First-principles data

1. Ca5V4O9 (space group I4/mmm, tetragonal): a study of an altermagnet's splitting in HSE06 (with r2SCAN's k-mesh correction) (remark: from a coarse k-mesh) mean altermagnetic splitting in HSE06 0.013 eV
2. calcite-type FeBO3: a study of an altermagnet's splitting in HSE06 (with r2SCAN+U's k-mesh correction) mean altermagnetic splitting in HSE06 0.068 eV
3. CrMoBr6 (space group P42/m, tetragonal): a test of r2SCAN+U+rVV10's magnetic order (no splitting calculated) mean altermagnetic splitting in HSE06 0.000 eV
4. NiWO4 (space group I41md): a test of r2SCAN+U's magnetic order (no splitting calculated) mean altermagnetic splitting in HSE06 0.000 eV
5. NaPdF4 (space group P21/c, monoclinic): a study of an altermagnet's splitting in HSE06 (with r2SCAN's k-mesh correction) mean altermagnetic splitting in HSE06 0.017 eV
6. BiFeO3 (space group Ima2): a study of an altermagnet's splitting in HSE06 (with r2SCAN+U's k-mesh correction) (remark: from a coarse k-mesh) mean altermagnetic splitting in HSE06 0.067 eV
7. Ni2MnF6 (space group P42/mnm, tetragonal): a study of an altermagnet's splitting in HSE06 (with PBE+U's k-mesh correction) mean altermagnetic splitting in HSE06 0.052 eV
8. Ni2TiO4 (space group Cmmm): a study of an altermagnet's splitting in HSE06 (with r2SCAN's k-mesh correction) (remark: from a coarse k-mesh) mean altermagnetic splitting in HSE06 0.071 eV